DFT results

tetragonal WO3 (tungsten(VI) oxide) (P-42_1m, No. 113), -2.4% uniaxial strain along [001], other dimensions held; SOGGA11 (remark: doubtful); orientationally averaged effective hole mass (harmonic average) 1.782 m_0